Calculated properties

[r²SCAN] diamond-cubic germanium [Fd-3m], N_Ge–Sb_Ge complex, in its lowest form at each charge: lowest eigenvalue of the elastic dipole tensor in charge state 0 (positive for lattice expansion) = -10.7 eV, second-largest principal component of the elastic dipole tensor for charge state 0 (positive if the defect expands the lattice) = -10.7 eV, P_1 in the 0 charge state (elastic dipole principal values ordered P_1 ≥ P_2 ≥ P_3, positive for dilatation of the crystal) = 7.9 eV
[DD-r2SCAN] zinc blende gallium antimonide, Si_Sb–Hᵢ complex, in its lowest form at each charge (remark: not checked against measurements): lowest eigenvalue of the elastic dipole tensor in charge state 0 (positive for lattice expansion) = -1.8 eV, second-largest principal component of the elastic dipole tensor for charge state 0 (positive if the defect expands the lattice) = -1.8 eV, P_1 in the 0 charge state (elastic dipole principal values ordered P_1 ≥ P_2 ≥ P_3, positive for dilatation of the crystal) = 0.9 eV
[GGA-PBEsol] theta-aluminum oxide, Nᵢ, in the lowest form on its migration path (remark: a rival form or path lies close; not checked against measurements): lowest of the three principal elastic dipole components, charge -3, Fermi level pinned to the VBM (positive = lattice dilation) = 6.1 eV, middle eigenvalue of the elastic dipole tensor, charge state -3, E_F at the valence band maximum (positive for lattice expansion) = 24.8 eV, largest principal elastic dipole component, q = -3, Fermi level referenced to and set at the VBM (positive sign for lattice dilation) = 26.5 eV
[HSE] m-zirconium dioxide, Cl_O–Y_Zr complex, in its lowest form at each charge (remark: not checked against measurements): lowest eigenvalue of the elastic dipole tensor in charge state 0 (positive for lattice expansion) = 4.4 eV, second-largest principal component of the elastic dipole tensor for charge state 0 (positive if the defect expands the lattice) = 13.4 eV, P_1 in the 0 charge state (elastic dipole principal values ordered P_1 ≥ P_2 ≥ P_3, positive for dilatation of the crystal) = 30.2 eV
[DD-r2SCAN] m-hafnia, Lu_Hf–V_O complex, in its lowest form at each charge (remark: not checked against measurements): lowest of the three principal elastic dipole components, charge +1, Fermi level pinned to the VBM (positive = lattice dilation) = 2.3 eV, middle eigenvalue of the elastic dipole tensor, charge state +1, E_F at the valence band maximum (positive for lattice expansion) = 5.7 eV, largest principal elastic dipole component, q = +1, Fermi level referenced to and set at the VBM (positive sign for lattice dilation) = 6.8 eV
[HSE] α-quartz SiO2 [P3221], Hf on Si's site next to Hf on Si's site, in its lowest form at each charge (remark: the pair may not be bound; not checked against measurements): lowest eigenvalue of the elastic dipole tensor in charge state 0 (positive for lattice expansion) = 5.2 eV, second-largest principal component of the elastic dipole tensor for charge state 0 (positive if the defect expands the lattice) = 5.8 eV, P_1 in the 0 charge state (elastic dipole principal values ordered P_1 ≥ P_2 ≥ P_3, positive for dilatation of the crystal) = 14.7 eV
[HSE] α-quartz GeO2 [P3121], interstitial Ni, in the lowest form on its migration path (remark: a rival form or path lies close; the supercell may bias an open shell's anisotropy; not checked against measurements): lowest of the three principal elastic dipole components, charge +2, Fermi level pinned to the VBM (positive = lattice dilation) = -2.2 eV, middle eigenvalue of the elastic dipole tensor, charge state +2, E_F at the valence band maximum (positive for lattice expansion) = 0.1 eV, largest principal elastic dipole component, q = +2, Fermi level referenced to and set at the VBM (positive sign for lattice dilation) = 2.4 eV
[r²SCAN] hafnium silicate (HfSiO₄) [I4₁/amd], N_O–Hᵢ complex, in its lowest form at each charge (remark: not checked against measurements): lowest eigenvalue of the elastic dipole tensor in charge state 0 (positive for lattice expansion) = 2.5 eV, second-largest principal component of the elastic dipole tensor for charge state 0 (positive if the defect expands the lattice) = 4.0 eV, P_1 in the 0 charge state (elastic dipole principal values ordered P_1 ≥ P_2 ≥ P_3, positive for dilatation of the crystal) = 7.2 eV
[HSE] wurtzite GaN [P63mc], Be on Ga's site next to Ca on Ga's site, in its lowest form at each charge (remark: the pair may not be bound; not checked against measurements): lowest of the three principal elastic dipole components, charge -2, Fermi level pinned to the VBM (positive = lattice dilation) = 5.1 eV, middle eigenvalue of the elastic dipole tensor, charge state -2, E_F at the valence band maximum (positive for lattice expansion) = 5.6 eV, largest principal elastic dipole component, q = -2, Fermi level referenced to and set at the VBM (positive sign for lattice dilation) = 6.9 eV
[DD-r2SCAN] magnesium oxide (MgO) [Fm-3m], N_O–Ti_Mg complex, in its lowest form at each charge (remark: the supercell may bias an open shell's anisotropy; not checked against measurements): lowest of the three principal elastic dipole components, charge -1, Fermi level pinned to the VBM (positive = lattice dilation) = 8.7 eV, middle eigenvalue of the elastic dipole tensor, charge state -1, E_F at the valence band maximum (positive for lattice expansion) = 9.3 eV, largest principal elastic dipole component, q = -1, Fermi level referenced to and set at the VBM (positive sign for lattice dilation) = 10.9 eV
[HSE] HZO (HfZrO₄) [Pc], C_O–Sc_Hf complex, an ordered alloy, in its lowest form at each charge (remark: not checked against measurements): lowest of the three principal elastic dipole components, charge -1, Fermi level pinned to the VBM (positive = lattice dilation) = -1.6 eV, middle eigenvalue of the elastic dipole tensor, charge state -1, E_F at the valence band maximum (positive for lattice expansion) = 14.8 eV, largest principal elastic dipole component, q = -1, Fermi level referenced to and set at the VBM (positive sign for lattice dilation) = 16.8 eV
[DD-r2SCAN] diamond cubic silicon, In_Si–S_Si complex, in its lowest form at each charge: lowest eigenvalue of the elastic dipole tensor in charge state 0 (positive for lattice expansion) = 2.7 eV, second-largest principal component of the elastic dipole tensor for charge state 0 (positive if the defect expands the lattice) = 7.8 eV, P_1 in the 0 charge state (elastic dipole principal values ordered P_1 ≥ P_2 ≥ P_3, positive for dilatation of the crystal) = 7.8 eV
[HSEsol] bromellite (beryllium oxide), B_Be–Li_Be complex, in its lowest form at each charge (remark: not checked against measurements): lowest of the three principal elastic dipole components, charge +1, Fermi level pinned to the VBM (positive = lattice dilation) = -0.4 eV, middle eigenvalue of the elastic dipole tensor, charge state +1, E_F at the valence band maximum (positive for lattice expansion) = 4.0 eV, largest principal elastic dipole component, q = +1, Fermi level referenced to and set at the VBM (positive sign for lattice dilation) = 7.9 eV
[HSE] carbon (C) [Fd-3m], B_C–Be_C complex, in its lowest form at each charge: lowest eigenvalue of the elastic dipole tensor in charge state 0 (positive for lattice expansion) = 7.8 eV, second-largest principal component of the elastic dipole tensor for charge state 0 (positive if the defect expands the lattice) = 18.8 eV, P_1 in the 0 charge state (elastic dipole principal values ordered P_1 ≥ P_2 ≥ P_3, positive for dilatation of the crystal) = 26.8 eV
[r²SCAN] A-lanthana, Y_La–Zr_La complex, in its lowest form at each charge (remark: not checked against measurements): lowest of the three principal elastic dipole components, charge +1, Fermi level pinned to the VBM (positive = lattice dilation) = -14.1 eV, middle eigenvalue of the elastic dipole tensor, charge state +1, E_F at the valence band maximum (positive for lattice expansion) = -13.1 eV, largest principal elastic dipole component, q = +1, Fermi level referenced to and set at the VBM (positive sign for lattice dilation) = -3.0 eV
[DD-r2SCAN] C-type yttria, Ca_Y–V_O complex, in its lowest form at each charge (remark: not checked against measurements): lowest of the three principal elastic dipole components, charge -1, Fermi level pinned to the VBM (positive = lattice dilation) = 3.0 eV, middle eigenvalue of the elastic dipole tensor, charge state -1, E_F at the valence band maximum (positive for lattice expansion) = 3.7 eV, largest principal elastic dipole component, q = -1, Fermi level referenced to and set at the VBM (positive sign for lattice dilation) = 6.1 eV
[HSE] zinc-blende ZnS [F-43m], Na on Zn's site next to a vacancy of S, in its lowest form at each charge (remark: not checked against measurements): lowest of the three principal elastic dipole components, charge +1, Fermi level pinned to the VBM (positive = lattice dilation) = 7.5 eV, middle eigenvalue of the elastic dipole tensor, charge state +1, E_F at the valence band maximum (positive for lattice expansion) = 10.2 eV, largest principal elastic dipole component, q = +1, Fermi level referenced to and set at the VBM (positive sign for lattice dilation) = 10.2 eV
[r²SCAN] 4H-silicon carbide, Sc_Si–Si_C complex, in its lowest form at each charge (remark: not checked against measurements): lowest eigenvalue of the elastic dipole tensor in charge state 0 (positive for lattice expansion) = 13.2 eV, second-largest principal component of the elastic dipole tensor for charge state 0 (positive if the defect expands the lattice) = 42.8 eV, P_1 in the 0 charge state (elastic dipole principal values ordered P_1 ≥ P_2 ≥ P_3, positive for dilatation of the crystal) = 42.8 eV
[DD-r2SCAN] rutile tin dioxide [P4₂/mnm], Al_Sn–Nb_Sn complex, in its lowest form at each charge (remark: the supercell may bias an open shell's anisotropy; not checked against measurements): lowest of the three principal elastic dipole components, charge +1, Fermi level pinned to the VBM (positive = lattice dilation) = -17.6 eV, middle eigenvalue of the elastic dipole tensor, charge state +1, E_F at the valence band maximum (positive for lattice expansion) = -16.8 eV, largest principal elastic dipole component, q = +1, Fermi level referenced to and set at the VBM (positive sign for lattice dilation) = -3.1 eV
[GGA-PBEsol] bixbyite scandia, Auᵢ, in the lowest form on its migration path (remark: a rival form or path lies close; not checked against measurements): lowest of the three principal elastic dipole components, charge +1, Fermi level pinned to the VBM (positive = lattice dilation) = 11.1 eV, middle eigenvalue of the elastic dipole tensor, charge state +1, E_F at the valence band maximum (positive for lattice expansion) = 16.8 eV, largest principal elastic dipole component, q = +1, Fermi level referenced to and set at the VBM (positive sign for lattice dilation) = 20.1 eV
[r²SCAN] zinc blende gallium arsenide [F-43m], Rhᵢ, in its lowest form at each charge: lowest of the three principal elastic dipole components, charge -1, Fermi level pinned to the VBM (positive = lattice dilation) = 5.0 eV, middle eigenvalue of the elastic dipole tensor, charge state -1, E_F at the valence band maximum (positive for lattice expansion) = 5.0 eV, largest principal elastic dipole component, q = -1, Fermi level referenced to and set at the VBM (positive sign for lattice dilation) = 5.6 eV
[r²SCAN] rhombohedral LaAlO3 [R-3c], N on O's site next to a vacancy of La, in its lowest form at each charge (remark: rough, as the host's stress is far from linear; not checked against measurements): lowest of the three principal elastic dipole components, charge +2, Fermi level pinned to the VBM (positive = lattice dilation) = 2.9 eV, middle eigenvalue of the elastic dipole tensor, charge state +2, E_F at the valence band maximum (positive for lattice expansion) = 6.0 eV, largest principal elastic dipole component, q = +2, Fermi level referenced to and set at the VBM (positive sign for lattice dilation) = 14.2 eV
[HSE] zircon (ZrSiO₄), Pdᵢ, in the lowest form on its migration path (remark: a rival form or path lies close; not checked against measurements): lowest eigenvalue of the elastic dipole tensor in charge state 0 (positive for lattice expansion) = 11.6 eV, second-largest principal component of the elastic dipole tensor for charge state 0 (positive if the defect expands the lattice) = 15.0 eV, P_1 in the 0 charge state (elastic dipole principal values ordered P_1 ≥ P_2 ≥ P_3, positive for dilatation of the crystal) = 17.6 eV
[r²SCAN] β-silicon nitride [P6₃/m], Ge_Si–Si_N complex, in its lowest form at each charge (remark: not checked against measurements): lowest of the three principal elastic dipole components, charge -1, Fermi level pinned to the VBM (positive = lattice dilation) = 4.0 eV, middle eigenvalue of the elastic dipole tensor, charge state -1, E_F at the valence band maximum (positive for lattice expansion) = 24.3 eV, largest principal elastic dipole component, q = -1, Fermi level referenced to and set at the VBM (positive sign for lattice dilation) = 32.8 eV